Q: What does r2SCAN+rVV10 give for Ag on the Sn site (Ag_Sn) in IrSn2 (space group Fm-3m) (sublattice concentration 1/16)?
A: The DOS near EF (about ±0.4 eV) is 0.455 states/eV per atom.

Q: What does HISS give for a sheet of ScInS3 (space group Cmc21) (1 layer)?
A: The ionization potential (IP) is 7.67 eV.

Task: estimate the HSE result for silica (space group Cmc2_1).
Answer: lattice parameter a 8.618 Å, unit-cell edge length b 10.31 Å and c 8.857 Å

Task: estimate the HISS result for a neutral La-site vacancy (V_La) (site 4 of 4) in La9ScSn2 (space group P4/mmm) (24-atom supercell).
Answer: DOS near EF (about ±0.4 eV) 0.971 states/eV per atom

Q: What does r²SCAN give for Si substituting for B (next to 2 N) in B5N2P2As (space group I-4m2) (1 in 25)?
A: The energy of substitution is 1.51 eV.

Task: estimate the DFT-LDA result for a (110)-oriented film of gallium nitride (thickness ≈ 8 Å, In substituted for the outermost Ga).
Answer: DOS near EF (about ±0.2 eV) 0.137 states/eV per atom

Task: estimate the GGA-PBEsol result for NbNi2 (space group Cmcm).
Answer: Debye temperature from elastic constants 382.8 K

Q: What does r²SCAN give for the CaSn2Te3(11-20) surface (space group P-3m1) (6.7 Å thick film)?
A: The calculated Eg^dir is 0.433 eV.